Calculated properties

According to DD-PBE0 on HSE06 geometries, Tc substituting for Si in alpha-quartz SiO2 (charge +2, spin 1/2, about C2 symmetry, nucleus: O with 1 Si at 1.73 Å and 1 Tc at 1.75 Å, 1.75 Å from the atom with the most spin, mean of 2 alike) has a ¹⁷O hyperfine coupling (Axx + Ayy + Azz)/3 of -6.46 MHz, an anisotropic part b of the ¹⁷O hyperfine interaction (A∥ = a_iso + 2b) of -15.1 MHz, a ¹⁷O nuclear quadrupole coupling e²Qq/h of -4.42 MHz and a spin density integrated over the atom's Voronoi cell of 0.055 electrons. At the HSE06 level, C substituting for O in alpha-Al2O3 [R-3c] (charge +3, spin 1/2, about C1 symmetry, nucleus: O with 4 Al at 1.84 to 1.97 Å, 2.61 Å from the atom with the most spin) shows a ¹⁷O hyperfine coupling (Axx + Ayy + Azz)/3 of -10.5 MHz, an anisotropic part b of the ¹⁷O hyperfine interaction (A∥ = a_iso + 2b) of -5.20 MHz, a ¹⁷O nuclear quadrupole coupling e²Qq/h of 2.23 MHz, an EFG asymmetry (Vxx − Vyy)/Vzz of 0.75, a spin density integrated over the atom's Voronoi cell of 0.029 electrons and a l = 0 projected spin population in the atom's PAW sphere of 0.001 electrons. According to HSE06, interstitial Au in monoclinic HfO2 [P21/c] (charge 0, spin 1/2, about C1 symmetry, nucleus: O with 3 Hf at 2.15 to 2.31 Å and 1 Au at 2.17 Å, 2.17 Å from the atom with the most spin) (remark: this charge is never the stable one) has a ¹⁷O hyperfine coupling (Axx + Ayy + Azz)/3 of -25.2 MHz, an anisotropic part b of the ¹⁷O hyperfine interaction (A∥ = a_iso + 2b) of -12.4 MHz, a ¹⁷O nuclear quadrupole coupling e²Qq/h of -2.97 MHz, an EFG asymmetry (Vxx − Vyy)/Vzz of 0.49, a spin density integrated over the atom's Voronoi cell of 0.068 electrons and a l = 0 projected spin population in the atom's PAW sphere of 0.003 electrons.